Computed values

## one Sn atom on a substrate-free 1H-MoS2 single layer with an isolated S vacancy in the upper atomic plane of S, adsorption site on approach from below
r2SCAN+rVV10 results
remark: this method missed its lab check
height relative to the layer mid-plane (negative below): -3.25 Å